Calculated properties

Task: estimate the dielectric-dependent range-separated hybrid r2SCAN result for Hf on Mo's site beside a vacancy of S in free-standing monolayer 2H-MoS2.
Answer: charge state with the lowest formation energy at midgap E_F -1 e, highest thermodynamically stable charge state 1 e and lowest accessible stable charge state q -2 e